Calculated properties

1. ordered In₀.₅Ga₀.₅As in P3m1: GFN1-xTB (tight binding) wavenumber of the lowest-lying optical phonon at the Brillouin zone centre (negative if imaginary) 11.80 cm^-1
2. KBSi₂O₆ in P2₁2₁2₁, -3% uniaxial strain parallel to [001]: DFT (PBEsol) electron effective mass m* 0.52 mₑ
3. Hf₃ZrCN₃ in Amm2: DFT (r2SCAN) average DOS within approximately ±0.2 eV of the Fermi level 0.269 states/eV per atom
4. SiO₂ in P6₄22: DFT-LDA (remark: doubtful: it includes the strain energy of another functional's geometry) formation energy per atom -3.03 eV atom⁻¹ [expt.: SiO2 (phase not stated): formation enthalpy -217.7 kcal/mol (298 K, crystalline)]